First-principles data

| Formula | Symmetry | System | Functional | Remark | Result |
|---|---|---|---|---|---|
| diamond cubic Si | Fd-3m | interstitial Sc, charge +1, spin 1, about C3v symmetry, nucleus: Si with 4 Si at 2.32 to 2.49 Å and 1 Sc at 2.51 Å, 2.51 Å from the atom with the most spin, mean of 3 alike | r2SCAN on HSE06 geometries | the ground state is unsure; the isotropic part lacks core polarization | isotropic ²⁹Si hyperfine coupling a -22.2 MHz; axial ²⁹Si hyperfine coupling b (A∥ = a + 2b) -2.01 MHz |
| Au adatom on suspended single-layer 1H-MoS$_2$ with a single Re_Mo substitution | - | where it lands | r2SCAN+rVV10 | this method missed its lab check | distance from the sheet's mid-plane 3.57 Å |
| gas-phase reaction [Zn(vinyl)Cl]2 → 2 Zn(vinyl)Cl | - | - | r2SCAN-D4//PBE0-D3(BJ) | not checked against measurements | dissociation enthalpy at 298 K 77.4 kJ/mol |
| gaseous MnF2 | - | name: manganese difluoride | CCSD(T)//ωB97X-D3(BJ) | not checked against measurements | vertical ionization energy 11.90 eV; adiabatic ionization energy 11.34 eV |
| dissociation of adsorbed RuO$_4$ into adsorbed RuO$_3$ and O on Ru(10$\bar{1}$5) | - | - | RPBE//rev-vdW-DF2 | this method puts whole depositions too far uphill | reaction energy (each species adsorbed separately) -1.08 eV |
| W(C2H5)F3 adsorbed on W(110) | - | - | rev-vdW-DF2 | - | net Bader charge on the adsorbate -0.99 e; work function change on adsorption (one adsorbate per 1.14 nm²) -0.25 eV; highest harmonic wavenumber of the adsorbate 2993 cm-1 |
| an isolated pair of neutral Cl and Ag atoms | - | lowest electronic state found | scalar-relativistic r2SCAN | - | energy of the next electron configuration found above the lowest (0.25 Å apart) 0.52 eV; energy of the next electron configuration found above the lowest (0.3 Å apart) 0.44 eV; energy of the next electron configuration found above the lowest (0.4 Å apart) 0.21 eV |
| gaseous TaCl⁺ | - | quartet, cation of: tantalum monochloride | ωB97X-D3(BJ) | - | Ta-Cl distance 2.175 Å |
| pair of neutral B and P atoms in vacuum | - | lowest electronic state found, relative to the separate atoms | scalar-relativistic ωB97M-V | not checked against measurements | interaction energy (0.7 Å apart) 81.97 eV; interaction energy (0.8 Å apart) 53.32 eV; interaction energy (0.9 Å apart) 34.53 eV; interaction energy (1 Å apart) 21.14 eV; interaction energy (1.1 Å apart) 11.65 eV; interaction energy (1.2 Å apart) 5.267 eV |
| uncharged aqueous species [Co(C$_2$H$_3$O$_2$)$_2$(H$_2$O)$_4$] | - | octahedral, quartet, ligand bound by 2 carboxyl O; ligand, in any protonation state: acetate | ωB97M-V/SMD//B3LYP-D4 with no outer waters | - | HOMO energy -9.602 eV; LUMO energy (may be a diffuse state) 0.659 eV; continuum solvation energy -111.7 kJ/mol; dipole moment 4.06 D |
| methylated amorphous SiO2 (a model of SiOCH), with 2.8 Si-CH3 and 1.4 OH per nm² | - | reaction C4H12NOSi* + H* → C4H13NOSi at a full inhibitor layer of bis(dimethylamino)dimethylsilane (bound by SiMe2(NMe2)2 + H* → SiC4H12N* + C2H7N; 0.7 per nm²), 1.45 nm² cell | HSE06-D3(BJ)//r2SCAN+rVV10 | r2SCAN+rVV10 missed its lab check on layers' densities and losses; from a constrained structure, not a true saddle; one patch of a glass that a learned potential made; the products lie above the transition state; the saddle may be that of another motion; the slab may have a lower form | activation barrier 5.95 eV |
| Sc-substituted GaN in the zinc blende structure, with a Sc cation site fraction of 12.5% | - | stress-free, one quasi-random Ga42Sc6N48 cell | r2SCAN+rVV10 | - | lattice constant a 4.536 Å |
| the reaction CH3CH* → CH3* + CH* on Si-terminated hexagonal MoSi2(10-11) | - | - | RPBE//rev-vdW-DF2 | - | activation barrier from the adsorbed reactant 2.01 eV |
| GaN (gallium(III) nitride) | P6$_3$mc | O_N at the PSF on the (11$\bar{2}$0) plane, with a shift of 1/2[1-101], charge +1 | HSE06 on r2SCAN geometries | not checked against measurements | segregation energy (on the site nearest the fault plane, negative if bound) -0.326 eV |
| layered hexagonal (held flat) GaN with Gd on 4.17% of the cation sites | - | stress-free, one quasi-random Ga46Gd2N48 cell | r2SCAN+rVV10 | the same calculation in HSE06 missed its lab check; 4f levels left out | calculated band gap (counting any defect levels) 1.8 eV |
| scandium-doped Hf$_{0.25}$Zr$_{0.75}$O$_2$, monoclinic P21/c polymorph, 6.25% cation-site substitution, 1.56% of O sites vacant as compensation | - | stress-free, one quasi-random Zr23Hf7Sc2O63 cell | HSE06 | not checked against measurements | mean optical permittivity 4.41 |
| reaction Ni(iPr-dad)2* → Ni(CH3CH(CH2)NCHCHNCH(CH3)CH3)(iPr-dad)* + H* on Ni-terminated δ-Ni2Si(100) (axes b < a < c) | - | iPr-dad: 1,4-diisopropyl-1,4-diazabutadiene | optB88-vdW//rev-vdW-DF2 | the same calculation in rev-vdW-DF2 missed its lab check; the barrier may be too low, as DFT didn't follow the whole path | activation barrier from the adsorbed reactant 1.01 eV; energy of the transition state relative to the gas-phase reactant -1.31 eV |
| the aqueous equilibrium [Co(C4H4O6)(H2O)3] ⇌ [Co(C4H3O6)(H2O)3]⁻ + H⁺ | - | ligand, in any protonation state: L-tartrate | PBE0-D3(BJ)/SMD//B3LYP-D4 with no outer waters and a literature proton hydration energy | the same calculation in ωB97M-V/SMD missed its lab check; the method's mean absolute error on like measurements is 4.1 log units | pKa at 25 °C 13.2 |
| bare bixbyite Y2O3(111) | - | O atom (in C2H3O2; bonded to C, and to 2 Y of the surface) of reacted acetic acid (split into C2H3O2 (on Y) and H (on O)), coverage 0.52 per nm² | r2SCAN ΔSCF on r2SCAN+rVV10 geometries | not checked against measurements; other products may be lower | core-level O 1s binding-energy shift (relative to O bonded to C in gaseous AcOH) -1.40 eV; initial-state part of the O 1s shift (relative to O bonded to C in gaseous AcOH) 0.35 eV; final-state (screening) part of the O 1s shift (relative to O bonded to C in gaseous AcOH) -1.75 eV |
| gas-phase dissociation Si(iPr)Cl3⁻ → SiCl3⁻ + iPr | - | - | ωB97M-V//ωB97X-D3(BJ) | not checked against measurements | dissociation energy at 0 K 1.01 eV |
| H2O2 adsorbed on bare RuAl(110) | - | coverage 1.00 per nm², intact | RPBE | the same calculation in r2SCAN+rVV10 missed its lab check; at best metastable, as a reacted form is lower in r2SCAN+rVV10 | adsorption energy (negative if bound) -0.26 eV |
| (0001) surface of β-Si$_3$N$_4$ with NH$_2$ and NH coverages of 6.0 and 6.0 nm⁻² | - | surface N atom (bonded to 3 Si, and to Hf of the adsorbate; 1.2 Å below the adsorbate-free surface's top heavy atom) beside the adsorbed product of the step N-H* + N-Hf(NEtMe)3* → (N)2Hf(NEtMe)2* + HNEtMe (earlier: Hf(NEtMe)4 binds at N-H and loses NEtMe as HNEtMe), coverage 0.67 per nm² | r2SCAN on r2SCAN+rVV10 geometries | the product may have lower forms | Bader charge of N (ground state) -2.29 e; Bader charge of N (with the core hole, counting its charge) -1.72 e |
| m-hafnia | - | N$_\text{O}$–Li$_\text{i}$ pair, in its lowest form at each charge | r²SCAN | the pair may not be bound; not checked against measurements | relaxation volume (charge +3, Fermi level at the valence band top) 4.6 Å³; relaxation volume (charge +3, Fermi level at the conduction band bottom) 7.2 Å³ |
| amorphous TiO2 with 4.1 OH per nm² | - | reaction O-H* + Ru(EtCp)2 → O-Ru(EtCp)* + EtCpH (Ru(EtCp)2 = bis(ethylcyclopentadienyl)ruthenium) at a full inhibitor layer of ethanol (bound by EtOH + OH* → C2H5O* + H2O; 4.1 per nm²), less one molecule per cell,, 1.46 nm² cell, gas at 10 Pa | transition-state theory on rev-vdW-DF2//r2SCAN+rVV10 | not checked against measurements; an unconfirmed saddle; one patch of a glass that a learned potential made; with estimated vibrations | Arrhenius activation energy of the reaction from the adsorbed state (250 °C) 2.18 eV; log10 of the rate constant of the reaction from the adsorbed state in s⁻¹ (250 °C) -8.3; log10 of the reverse rate constant in s⁻¹ (250 °C) 5.4; log10 of the reaction probability per collision (250 °C) -21.5 |